{"compound": "alpha-strontium germanate", "method": "r2SCAN meta-GGA", "Pugh's ductility index (B/G)": 1.85, "longitudinal speed of sound [km/s]": 5.31, "transverse wave speed cT [km/s]": 2.97, "Debye sound velocity vD [km/s]": 3.31, "Debye temperature θD [K]": 391, "minimum phonon thermal conductivity [W/(m·K)]": 0.99}
{"compound": "Y2AuAl6Si4", "space_group": "No. 166", "method": "r2SCAN meta-GGA", "Y 4d orbital occupancy per atom": 2.1, "yttrium 4d band centre (filled states only, Fermi level at zero) [eV]": -3.01, "Au 5d orbital occupancy per atom": 9.5, "gold 5d band centre (filled states only, Fermi level at zero) [eV]": -6.91, "Al 3p orbital occupancy per atom": 2.0, "aluminum 3p band centre (filled states only, Fermi level at zero) [eV]": -4.72}